According to DFT-r2SCAN, the (11-1) surface of monoclinic FeTl3S4 [C2, No. 5] has a surface energy of 0.33 J/m².
At the DFT-r2SCAN level, the (2-1-16) surface of rhombohedral CoScB2O6 [R-3, No. 148] (spin-restricted) shows a surface energy of 1.37 J/m².
According to DFT-r2SCAN, the (111) surface of monoclinic ScTiO5B [Cc, No. 9] has a surface energy of 0.90 J/m².
At the DFT-r2SCAN level, the (0001) surface of Na2CaTi3W3FeCo5As9 [P31m] (no spin) shows a surface energy of 0.91 J/m².
According to r²SCAN+rVV10, the (0001) surface of hexagonal NbNaO2 [P6_3/mmc, No. 194] has a surface energy of 1.32 J/m².
According to DFT-PBEsol, the (10-10) surface of hexagonal PtRu [P-6m2, No. 187] has a surface energy of 2.30 J/m².
At the DFT-PBEsol level, the (111) surface of cubic Pd6NbCa [Fm-3m, No. 225] shows a surface energy of 1.70 J/m².
At the DFT-r2SCAN level, the (100) surface of Sc3Ru4Sn [P4/mmm] shows a surface energy of 1.95 J/m².
According to DFT-r2SCAN, the (100) surface of tetragonal CdSe [P4_2/mnm, No. 136] has a surface energy of 0.24 J/m².
At the r²SCAN+rVV10 level, the (310) surface of Cs2CdSn [Cmcm] shows a surface energy of 0.29 J/m².
According to DFT-r2SCAN, the (109) surface of Cu2In9O2N6 [I-4m2] has a surface energy of 0.94 J/m².
According to r²SCAN+rVV10, the (021) surface of orthorhombic SnCdCs2Te4 [Fddd, No. 70] has a surface energy of 0.23 J/m².